DFT results

Pt7Ag (Fm-3m), neutral Pt vacancy (next to 2 Ag and 10 Pt), 32-atom cell, Ag-rich by r²SCAN => E_f 1.09 eV
Sr₄YSe₅ (I4/m, tetragonal), neutral v_Sr, 30-atom supercell, elemental reference states by HSE (remark: doubtful: it includes the strain energy of another functional's geometry) => E_f 1.45 eV
CsKSiH₆ (F4̄3m, cubic), neutral Kᵢ, 72-atom supercell, elemental reference states by r2SCAN+D3(BJ)-ATM (remark: doubtful) => E_f 0.81 eV
Mg4Pt2Ag (R-3m), neutral Ag vacancy, 28-atom cell, from the pure elements by vdW-DF2 (remark: doubtful: it includes the strain energy of another functional's geometry) => E_f 0.03 eV
FrMnSb (P4/nmm, tetragonal), neutral v_Sb, 24-atom supercell, elemental reference states by r²SCAN => E_f 3.60 eV
Sr2Bi3 (Pnna), neutral Bi vacancy (10-fold site), 40-atom cell, Bi-rich by r²SCAN (remark: doubtful) => E_f 1.11 eV
PdSnTe₄ (P2/m, monoclinic), neutral Sn_Te (7-fold site), 24-atom supercell, elemental reference states by MS0 (remark: doubtful: it includes the strain energy of another functional's geometry) => E_f -0.06 eV
Ir2InO6 (P-31m), neutral O vacancy, 27-atom cell, from the pure elements by r²SCAN => E_f 3.16 eV
Pt9Sn2Bi (P4/mmm), neutral Pt vacancy (site 3 of 4), 24-atom cell, from the pure elements by GGA-PBEsol => E_f 0.74 eV
NiAuCu₂Zn₄ (R3̄m, rhombohedral), neutral v_Au, 32-atom supercell, elemental reference states by SevenNet-0 (machine-learned potential) => E_f 0.69 eV
Au7Bi (Fm-3m), neutral Au vacancy (next to 10 Au and 2 Bi), 32-atom cell, Au-rich by GGA-PBEsol => E_f 0.17 eV
ZrTaV₄ (F4̄3m, cubic), neutral antisite vanadium on the tantalum sublattice, 24-atom supercell, elemental reference states by r2SCAN+rVV10 (remark: doubtful: it includes the strain energy of another functional's geometry) => E_f 0.84 eV